Crystal; System; Theory; Remark; EB(Ta 4f7/2) (EF = 0, calibrated to one experimental line) [eV]
distorted, bare (100) slab of cubic TaN; "surface Ta atom (bonded to 5 N, and to C of the adsorbate; 0.6 Å below the adsorbate-free surface's top heavy atom; one of 2 alike) beside intact adsorbed acetylacetone (enol), θ = 0.65 nm⁻²"; RPBE ΔSCF on r2SCAN+rVV10 geometries; "its lab check passed, but had no case like this; the thin slab distorts; the surface is metastable, as it has a lower form; the slab is probably too thin, so it may be 0.4 eV off; its calibration, in a metal, may not carry over; at best metastable, as a reacted form is lower"; 23.65